First-principles data

Compound & Space group & Functional & Voigt–Reuss–Hill shear modulus [GPa] & E_VRH [GPa] & Highest Γ-point phonon frequency of the simulation cell [cm⁻¹] & ΔE_mix vs. P63/mmc Mg and P63/mmc Li [meV/atom] & Poisson's ratio (Hill) & Aggregate compressional wave velocity VP [km/s] \\
\hline
MgLi7 & #187 & PET-OMAD-S (machine-learned potential) & 3.61 & 10.01 & 327.8 & -10.60 & 0.388 & 5.126 \\